DFT results

hexagonal NbN (101̄0)/SrO (100) interface by r2SCAN+rVV10 with HSE06 band edges (remark: this method failed a lab check: a barrier's change between two metals on one substrate) -> n-type SBH 3.96 eV, p-type SBH 0.813 eV
GaSe (0001) [P6₃/mmc] with a HfSe₂ (0001) overlayer by r2SCAN+rVV10 with HSE06 band edges -> barrier height for holes going from HfSe₂ to GaSe -0.392 eV, barrier height for electrons going from GaSe to HfSe₂ -1.19 eV